Computed values

Q: What does r²SCAN give for Mg on C's site next to interstitial H in C (space group Fd-3m) (charge 0, Cs symmetry, atom: the defect's Mg, with 1 H and 10 C as neighbours) (remark: may depend on the cell's size and k-points)?
A: The maximum eigenvalue of the atom's 3×3 on-site Hessian block (all other atoms frozen) is 42.5 eV/Å², the on-site IFC (intermediate axis, other atoms fixed) is 42.1 eV/Å² and the on-site force constant along the softest direction (all other atoms fixed) is 14.4 eV/Å².

Q: What does HSE give for a C_O center in magnesium oxide (MgO) (net spin 3 μB at charge +1 and 2 μB at charge 0) (remark: such values missed their lab check)?
A: The energy released on relaxing charge state +1 from the equilibrium geometry of charge state 0 to its own is 1.16 eV, the mean number of phonons emitted (Huang–Rhys factor) on relaxing in charge state +1 from the charge 0 geometry is 18, the ħω_eff, charge state q = +1, along the +1/0 configuration coordinate is 56 meV, the energy released on relaxing charge state 0 from the equilibrium geometry of charge state +1 to its own is 1.22 eV, the mean number of phonons emitted (Huang–Rhys factor) on relaxing in charge state 0 from the charge +1 geometry is 18 and the ħω_eff, charge state q = 0, along the +1/0 configuration coordinate is 59 meV.

Task: estimate the PBEsol ΔSCF on r2SCAN+rVV10 geometries result for an S atom (in F2S, which has no bond to the surface; bonded to 2 F) of reacted SF4 (split into F2S (with no bond to the surface) and 2 × F (on Si)) on Si(100)-(2×1), with one Cl on each dimer atom (coverage 0.85 per nm²) (remark: its lab check passed, but had no case like this; other products may be lower; less sure, as electrons probably drifted into a level that the hole pulls down).
Answer: S 2p3/2 binding energy (referenced to the vacuum level of the adsorbate-free surface, calibrated to one measured line) 171.29 eV

Q: What does optB88-vdW//rev-vdW-DF2 give for the reaction SiH3Cl* → SiH2Cl* + H* on Si-terminated MnP-type RhSi(011) (axes b < a < c) precovered with 4.4 PF3 per nm² (1.58 nm² cell) (remark: not checked against measurements; an adsorbed state may be short-lived)?
A: The reaction energy relative to isolated adsorbed species, without coadsorbate interactions is -0.37 eV.

Task: estimate the RPBE//rev-vdW-DF2 result for Al(CH3CH(CH2)CH3)2F adsorbed on a (10-11)-oriented, aluminum-terminated Ni2Al3 substrate (remark: the same calculation in rev-vdW-DF2 missed its lab check on binding energies).
Answer: adsorption free energy in the harmonic approximation at 200 °C and 10 Pa 0.59 eV, adsorption free energy in the harmonic approximation at 300 °C and 10 Pa 0.89 eV and adsorption free energy in the harmonic approximation at 400 °C and 10 Pa 1.18 eV

Q: What does r2SCAN on HSE06 geometries give for the Al_Ge-Vac_O associate in alpha-quartz germania (space group P3_121, no. 152) (charge 0, spin 1/2, about C1 symmetry, nucleus: O with 2 Ge at 1.74 to 1.78 Å, 1.78 Å from the atom with the most spin) (remark: in a test radical the isotropic part was over 25% off the all-electron value)?
A: The isotropic ¹⁷O hyperfine constant A_iso is -33.0 MHz and the electron–nuclear dipolar coupling constant T for ¹⁷O (A∥ = A_iso + 2T) is -22.7 MHz.

Q: What does r2SCAN+rVV10 give for the reaction O-H* + AlMe3 → O-AlMe2* + CH4 (first ligand exchange) on amorphous Al2O3 with 7.2 OH per nm² (1.11 nm² cell) (remark: one patch of a glass that a learned potential made)?
A: The TS distance between the H and C atoms that become bonded is 1.40 Å, the TS distance between the Al and O atoms that become bonded is 3.13 Å, the R(O-H) in the transition-state geometry, bond broken is 1.27 Å, the R(Al-C) in the transition-state geometry, bond broken is 2.11 Å and the minimum possible magnitude of the imaginary frequency at the saddle point is 1046 cm-1.

Task: estimate the HSE06 on r2SCAN geometries result for an ordered alloy formed by replacing 1 out of every 8 Al atoms with Be in aluminum nitride (AlN) (space group P6_3mc, no. 186) (wurtzite structure, neutral Al7BeN8 cell of symmetry P3m1, in tension along [0001], other stresses relaxed) (remark: the cell distorts with no load, and only one orientation of that was followed; on a coarse k-mesh that may miss the band edges).
Answer: band gap at the r2SCAN peak stress (highest occupied to lowest unoccupied level, zero if the solute adds carriers) 1.16 eV

Task: estimate the PW6B95-D3(BJ)//ωB97X-D3(BJ) result for the gas-phase oxidative addition Rh(C2H4)(acac) + PH3 → RhH(C2H4)(acac)(PH2), acac = pentane-2,4-dionate (acac: acetylacetonate) (remark: the same calculation in ωB97M-V missed its lab check on transition metals' reaction enthalpies; the bond is only partly broken in the product).
Answer: enthalpy of reaction at 298 K -116.7 kJ/mol

Task: estimate the PBEsol on HSE06 geometries result for the Cd_Ga-Zn_Ga associate in gallium nitride (GaN) (charge 0, spin 1, about C1 symmetry, nucleus: N with 2 Ga at 1.91 to 1.93 Å, 1 Zn at 2.02 Å and 1 Cd at 2.17 Å, with the most spin).
Answer: ¹⁴N Fermi contact hyperfine constant 6.16 MHz, dipolar hyperfine coupling T of ¹⁴N (A∥ = A_iso + 2T) 6.29 MHz, e²Qq/h (¹⁴N) 1.44 MHz and integrated spin magnetization in the atom's Voronoi volume 0.394 electrons

Task: estimate the HSE06 on r2SCAN geometries result for an O atom (bonded to 1 In and 3 Zn; 3.87 Å from the defect) at an O vacancy (charge +2; the missing O was bonded to 2 In and 2 Zn; nearest metals In at 2.2 Å, Zn at 2.3 Å, Zn at 2.5 Å, In at 2.7 Å and Zn at 2.9 Å) in amorphous In-Zn oxide (In:Zn = 1:1) (remark: such values missed their lab check; a learned potential made the glass; includes a lasting rearrangement of the glass).
Answer: NQCC C_Q for ¹⁷O -2.53 MHz

Task: estimate the HISS result for the F dopant at the O site of amorphous In-Ga-O with cation ratio In:Ga = 1:5 (at an O site originally bonded to Ga at 1.82 Å, Ga at 1.85 Å, In at 2.13 Å) (remark: a learned potential made the glass; not checked against measurements; one site in one model).
Answer: Fermi level, counted upwards from the conduction band minimum, at which the ion takes two electrons and parts into a neutral O vacancy and a distant ion (charge +1) -0.05 eV

Q: What does r2SCAN molecular dynamics give for one impact of a neutral 25 eV Ar atom on β-Si3N4(0001) with 6.0 NH2 and 6.0 NH per nm² (incident along the normal, aimed at a point 0.1 Å from the highest Si atom, on a line that passes 0.52 Å from H 0.9 Å above the top and 0.98 Å from N at the top, slab at 0 K, depths below the host's highest atom, negative above it) (remark: one trajectory, not a mean)?
A: The nearest-neighbor distance of the projectile at t = 44.5 fs is 1.89 Å, the nearest-neighbor distance of the projectile at t = 46.9 fs is 1.89 Å, the nearest-neighbor distance of the projectile at t = 87.7 fs is 2.49 Å, the nearest-neighbor distance of the projectile at t = 118.4 fs is 2.76 Å, the nearest-neighbor distance of the projectile at t = 133.1 fs is 2.72 Å and the nearest-neighbor distance of the projectile at t = 163.2 fs is 3.26 Å.

Task: estimate the DD-PBE0 on HSE06 geometries result for a Ru_Zn center in zinc oxide (ZnO) (charge 0, spin 2, about Cs symmetry, nucleus: O with 4 Zn at 1.96 to 1.98 Å, 5.0 Å from the atom with the most spin, mean of 4 alike).
Answer: isotropic ¹⁷O hyperfine constant A_iso -0.81 MHz, electron–nuclear dipolar coupling constant T for ¹⁷O (A∥ = A_iso + 2T) -0.16 MHz and integrated spin magnetization in the atom's Voronoi volume 0.003 electrons

Task: estimate the HSE result for the Ta_Hf-H_i associate in hafnia (HfO2) (space group Pca2_1, no. 29) (charge -1, spin 1/2, about C1 symmetry, nucleus: O with 1 Ta at 2.13 Å and 3 Hf at 2.19 to 2.25 Å, 2.13 Å from the atom with the most spin) (remark: the electron may be partly the host's own).
Answer: smallest-magnitude principal value of the ¹⁷O hyperfine tensor 4.22 MHz, intermediate-magnitude principal value of the ¹⁷O hyperfine tensor 5.85 MHz, ¹⁷O A-tensor eigenvalue of largest magnitude -7.99 MHz and core contribution to the ¹⁷O Fermi contact term 1.83 MHz

Q: What does HSE give for Al on Hf's site next to interstitial H in HfZrO4 (space group Pc) (polar orthorhombic phase, Hf and Zr in alternate (001) planes, charge -1, spin 1/2, about C1 symmetry, nucleus: Zr with 7 O at 2.06 to 2.48 Å, with the most spin) (remark: not checked against measurements; this charge is never the stable one)?
A: The ⁹¹Zr quadrupole coupling constant CQ is 46.4 MHz and the asymmetry parameter η is 0.80.